## hydrogen at the [1$\bar{1}$0] tilt Σ3 (112) symmetric coincidence-site-lattice grain boundary in BCC Mo, A = 0.73 nm² per solute
r²SCAN results
remark: only its sign was checked against measurements
Rice-Wang change in the work of separation per solute atom (negative if embrittling) (solute at its most stable site on either fracture surface): -0.90 eV
change in the work of separation per area (solute at its most stable site on either fracture surface): -0.20 J/m²

## AlH(Me-amd) on Al/Rh-terminated RhAl(110), Me-amd: N,N'-dimethylacetamidinate
rev-vdW-DF2 results
remark: this method missed its lab check
formation energy (against Al(s), CH4(g), NH3(g) and H2(g)): 1.15 eV

## the reaction MoCl5* → MoCl4* + Cl* on Si-terminated Mo3Si(110) precovered with 5.2 I per nm², 1.35 nm² cell
RPBE//rev-vdW-DF2 results
remark: an adsorbed state may be short-lived
activation barrier from the adsorbed reactant: 0.07 eV

## the gas-phase dissociative electron attachment e⁻ + MeC≡CMe → CH3CCCH2⁻ + H, parent molecule: 2-butyne
r2SCAN-D4//ωB97X-D3(BJ) results
remark: not checked against measurements
thermochemical threshold energy at 0 K: 3.00 eV

## polar orthorhombic (Pca21) ZrO$_2$ with Ca on 3.12% of the cation sites and compensating vacancies on 1.56% of the O sites, (001) layer under equibiaxial strain of -3%, one Zr$_{31}$CaO$_{63}$ special quasi-random cell, domain-wall-free switching through Pbcm with oxygen displaced across the cation layers
LDA results
remark: not checked against measurements
switching barrier: 107.7 meV per formula unit
energy of the reversed state relative to the start, with the dopants left in place: -0.2 meV per formula unit
spontaneous polarization (half the charge switched along c): 65.5 μC/cm²

## the reaction Ti(NH3)F4* → Ti(NH2)(HF)F3* on N/Ti-terminated TiN(100)
harmonic transition-state theory on optB88-vdW//rev-vdW-DF2 results
remark: the same calculation in rev-vdW-DF2 missed its lab check on barriers
log10 of the forward rate constant in s⁻¹ (200 °C): -3.1
log10 of the forward rate constant in s⁻¹ (300 °C): -0.4
log10 of the forward rate constant in s⁻¹ (400 °C): 1.6
log10 of the backward rate constant in s⁻¹ (300 °C): 11.8

## process RuBr$_2$(g) + e⁻ → RuBr(g) + Br⁺(g) + 2e⁻
ωB97M-V//ωB97X-D3(BJ) results
remark: not checked against measurements; includes a large, rough spin-orbit shift
thermochemical threshold energy at 0 K: 14.80 eV

## O vacancy near the amorphous HfO$_2$/amorphous Al$_2$O$_3$ interface, 0.9 Å into the amorphous Al2O3 from interface 1, total charge 0, reaction: the O vacancy + H2 → 2 H on its cations
r2SCAN + harmonic transition-state theory results
remark: one path at one site in one model; only H's modes are counted; no tunnelling; not checked against measurements
kinetic isotope effect on the forward rate, hydrogen over deuterium (at 125 °C): 3.6
kinetic isotope effect on the forward rate, hydrogen over deuterium (at 400 °C): 2.5